Computed values

formula; space group; case; method; remark; result
zincblende Si0.5Ge0.5; -; substitutional Zn impurity at the Si site, 1 of 27 replaced; SOGGA; doubtful: the moment doesn't fit the electron count, so bands are partly filled on this k-mesh; "total spin magnetic moment of the cell 0.749 μB; max. atomic spin moment ms 0.053 μB"
rhombohedral In2ScRbCl6; R3; neutral Rb vacancy, simulation box of 40 atoms; DFT (PBEsol); -; "total spin magnetic moment of the cell 1 μB; max. atomic spin moment ms 0.345 μB"
triclinic Cu2Ba3Rb2Sb2S10; P-1; substitutional As impurity at the S site (next to 1 Sb), 1 of 20 replaced; r2SCAN+D4; -; "total spin magnetic moment of the cell 1 μB; max. atomic spin moment ms 0.413 μB"
orthorhombic NiPt5As; Pmmm; substitutional Sb impurity at the As site, 1 of 4 replaced; HSE06 hybrid DFT; -; total spin magnetic moment of the cell 0.000 μB
monoclinic Nb2TaK3O9; Pm; neutral O vacancy (site 7 of 9), simulation box of 30 atoms; r2SCAN+rVV10; doubtful: the moment doesn't fit the electron count, so bands are partly filled on this k-mesh; "total spin magnetic moment of the cell 1.375 μB; max. atomic spin moment ms 0.226 μB"
α-SrSiO3; C2/c; substitutional Ni impurity at the Si site (site 2 of 2), 1 of 6 replaced; r2SCAN meta-GGA; -; "total spin magnetic moment of the cell 4 μB; max. atomic spin moment ms 2.033 μB"
monoclinic Zn4CdSe2Te3; Cm; substitutional Sb impurity at the Te site (next to 3 Cd and 1 Zn), 1 of 9 replaced; HSE06 hybrid DFT; doubtful; "total spin magnetic moment of the cell 0.000 μB; max. atomic spin moment ms 0.000 μB"
γ-Ge3N4; Fd-3m; substitutional Rh impurity at the Ge site (4-fold site), 1 of 12 replaced; r2SCAN meta-GGA; doubtful: the moment doesn't fit the electron count, so bands are partly filled on this k-mesh; "total spin magnetic moment of the cell 0.834 μB; max. atomic spin moment ms 0.483 μB"